Simulation summary

We ran LAK on r²SCAN geometries on an O atom (bonded to 2 Ga and 1 Zn at 1.82 to 2.01 Å) in amorphous InGaZnO4 with a low mass density of 5.24 g cm⁻³ (defect-free, melt-quenched sample 6) (remark: such values missed their lab check; a learned potential made the glass) and found that its C_Q(¹⁷O) is 3.88 MHz.